Simulation summary

formula & system & theory & lowest Te–Cl WBI & highest Wiberg bond index (WBI) between Te and Cl \\
\hline
monoanion [TeCl$_{5}$]⁻ in water solution & distorted square-based pyramidal, singlet spin state & ωB97M-V/SMD//B3LYP-D4 with no outer waters & 0.52 & 0.82 \\